Computed values

crystal	symmetry	functional	remark	mixing energy relative to Pd and Pt in the Fm3̄m structure [meV per atom]
L10 PdPt	P4/mmm	rSCAN	doubtful: it includes the strain energy of another functional's geometry	-35.94